Simulation summary

formula & system & method & remark & average length of the stretching bonds [Å] & Cartesian interatomic force constant along the bond [eV/Å²] & portion of the band attributable to the stated motion [%] \\
\hline
a-SiO2 with 4.1 surface OH sites per nm² & band of the antisymmetric Si-O stretch of OH bonded to Si (mixed with the bend of OH bonded to Si; one mode per cell) at the reacting site before the step O-H* + SiMe3Cl → O-SiMe3* + HCl, 1.5 nm² per periodic cell & r2SCAN+rVV10 & one small patch, and a learned potential made the glass & 1.611 & 28.9 & 64 \\